Computed values

strontium nickel zinc germanide (Sr2Ni3ZnGe4) in P-4m2, #115 was studied in r2SCAN, where its spectral position of the reflectivity minimum equals 430 nm and its R_min at the reflectivity dip equals 34 %.
lanthanum silver antimonide (La4Ag3Sb8) in I-42m, #121 was studied in r2SCAN+rVV10, where its spectral position of the reflectivity minimum equals 690 nm and its R_min at the reflectivity dip equals 37 %.
Within r2SCAN, SrAgSn3 intermetallic in Cmcm, #63 is found to have a spectral position of the reflectivity minimum of 630 nm and a R_min at the reflectivity dip of 54 %.
Within r2SCAN, C2 O1 S3 Sc6 in C2/m, #12 is found to have a spectral position of the reflectivity minimum of 710 nm and a R_min at the reflectivity dip of 14 %.
NbPdAl intermetallic in Cmcm, #63 was studied in r2SCAN, where its spectral position of the reflectivity minimum equals 400 nm and its R_min at the reflectivity dip equals 48 %.
Within r2SCAN, TiIrPdCu intermetallic in F-43m, #216 is found to have a spectral position of the reflectivity minimum of 580 nm and a R_min at the reflectivity dip of 49 %.
zirconium rhodium silicide (ZrRh5Si) in P4/mmm, #123 was studied in r2SCAN, where its spectral position of the reflectivity minimum equals 560 nm and its R_min at the reflectivity dip equals 49 %.
HfTi2N3 in Immm was studied in r2SCAN, where its spectral position of the reflectivity minimum equals 420 nm and its R_min at the reflectivity dip equals 13 %.